DFT results

We ran DFT (PBEsol) on LaIrC2 (P41) and found that its formation energy is -0.33 eV per atom.
When CaTiF6 (Fm-3m) is calculated with r2SCAN-L, the formation energy is -3.76 eV per atom.
We ran SevenNet-0 (machine-learned potential) on C10H4F2O2Se (Pnma, #62) (remark: doubtful: it includes the strain energy of another functional's geometry) and found that its formation energy is -0.29 eV per atom.
When LaPdIn (P-6m2, #187) is calculated with RPA@r2SCAN, the formation energy is -0.69 eV per atom.